Calculated properties

SeOF2 (P21/m); HSE06+D3; calculated minimum direct energy gap 5.762 eV